Calculated properties

Formula, Symmetry, System, Theory, Remark, Result
Hf2MoO6, P-1, -, DFT-r2SCAN, -, largest spin moment on one atom 1.743 μB
NbAuAl, I4mm, "(100) surface, 8.9 Å film", WC, doubtful: it includes the strain energy of another functional's geometry, surface energy 2.0 J/m2
MnPt2Se6, -, freestanding sheet, DFT-HSE06, -, electron affinity 5.0 eV
MgNiSi3, I4mm, "neutral silicon-on-magnesium antisite (SiMg), 25-atom cell, from the pure elements", DFT (LDA), doubtful: it includes the strain energy of another functional's geometry, defect formation energy 1.3 eV
RuCu3Zn4, P4/mmm, "silver-on-zinc substitution (AgZn), 1 in 16", DFT-PBEsol, -, density of states within about 0.4 eV of the Fermi level 0.360 states/eV per atom
Fe3Sn, P6_3/mmc, -, PET-OMat-S (machine-learned potential), -, energy of formation 0.0 eV/atom
Mg2Pt3Si, R-3m, "lead-on-magnesium substitution (PbMg), 1 in 8", DFT-PBEsol, -, substitution energy 2.0 eV
W4Mo3, C2/m, "neutral tungsten vacancy defect (VW) (next to 3 Mo and 5 W), 28-atom cell, Mo-rich", DFT-PBEsol, -, defect formation energy 3.3 eV